Y2Ag5Si2 in P4/mmm / r2SCAN / density of states within about 0.2 eV of the Fermi level 0.480 states/eV per atom
UIr3 in Pm-3m / HISS / density of states within about 0.2 eV of the Fermi level 0.674 states/eV per atom / mean Fermi velocity 3.739 10⁵ m/s
TiMoSe2Te2 in P3m1 / r2SCAN (remark: doubtful: the average over energy may be far from the value at the Fermi level itself, and can even change the other way) / density of states within about 0.2 eV of the Fermi level 0.234 states/eV per atom
Ge7C in Pmm2 / OFR2 / density of states within about 0.2 eV of the Fermi level 0.059 states/eV per atom
CrHf5 in Cmmm / r2SCAN / density of states within about 0.2 eV of the Fermi level 1.092 states/eV per atom
AlRh7 in Fm-3m, -0.75% (001) biaxial strain / PBEsol / density of states within about 0.2 eV of the Fermi level 0.948 states/eV per atom / energy relative to the unstrained cell 2.164 meV/atom / mean in-plane stress, positive in tension -3.284 GPa
Bi2Sc2Rb2Te in I4/mmm, cell parameters taken from Rb2Sc2Bi2Se / optB88-vdW / density of states within about 0.2 eV of the Fermi level 0.239 states/eV per atom
Rh8Ge in I4/mmm, +3% (110) biaxial strain / HSE06 / density of states within about 0.2 eV of the Fermi level 0.935 states/eV per atom
Li3Co2Hf3 in P-62m, cell parameters taken from Hf3Co2Cu3 / HSE06 / density of states within about 0.2 eV of the Fermi level 0.479 states/eV per atom
W2V5 in R-3m / MS-PBEl / density of states within about 0.2 eV of the Fermi level 1.256 states/eV per atom
RhAs in P63/mmc / LDA / density of states within about 0.2 eV of the Fermi level 0.573 states/eV per atom / mean Fermi velocity 5.988 10⁵ m/s
ZnTe in P63/mmc, relaxed from the NiAs structure type / rMGGAC / density of states within about 0.2 eV of the Fermi level 0.209 states/eV per atom / mean Fermi velocity 4.900 10⁵ m/s